DFT results

DD-r2SCAN run on GaN, Ca incorporated on the Ga sublattice complexed with a N vacancy, in its lowest form at each charge (remark: not checked against measurements) finished: relaxation volume for q = +2, EF at the VBM = 14.4 Å^3, V_rel (q = +2, EF = CBM) = 26.4 Å^3, change in formation energy per unit tensile biaxial strain in the (001) plane for charge state +2 with the Fermi level at the valence band maximum = -384 meV/%, strain sensitivity of the defect formation energy under [100] uniaxial tensile stress, signed minimum over orientations (q = +2, Fermi level at VBM) = -134 meV/%, maximum strain derivative of the defect formation energy over orientations, uniaxial tension along [100], charge state +2, Fermi level at the VBM = -127 meV/%
DFT-r2SCAN run on cubic BAs, Be incorporated on the B sublattice complexed with C incorporated on the As sublattice, in its lowest form at each charge (remark: not checked against measurements) finished: relaxation volume of the defect with charge 0 = -10.0 Å^3, rate of change of formation energy with (001) in-plane biaxial tensile strain at charge 0 = 135 meV/%, strain derivative of the defect formation energy for uniaxial stress along [110] (tensile strain positive), charge state 0, minimum over defect orientations = 43 meV/%, dE_f/dε for uniaxial stress ∥ [110] (ε > 0 in tension, q = 0, max. over orientations) = 90 meV/%
DFT-r2SCAN run on GaAs, Si incorporated on the As sublattice complexed with a Ga vacancy, in its lowest form at each charge (remark: the pair may not be bound) finished: relaxation volume for q = -3, EF at the VBM = -12.9 Å^3, V_rel (q = -3, EF = CBM) = -66.1 Å^3, change in formation energy per unit tensile biaxial strain in the (001) plane for charge state -3 with the Fermi level at the valence band maximum = 67 meV/%, strain sensitivity of the defect formation energy under [110] uniaxial tensile stress, signed minimum over orientations (q = -3, Fermi level at VBM) = 12 meV/%, maximum strain derivative of the defect formation energy over orientations, uniaxial tension along [110], charge state -3, Fermi level at the VBM = 53 meV/%
DFT-r2SCAN run on RuSi (No. 221), Ru vacancy migration, self-diffusion finished: ΔV_rel (ground state) = -5.9 Å^3, relaxation volume at the saddle point = 2.8 Å^3